Computed values

crystal & space group & method & real part of the dielectric function at 633 nm & Im(ε) at 633 nm \\
\hline
SnV$_{3}$ & Pm-3n & DFT-r2SCAN & 9.0 & 25 \\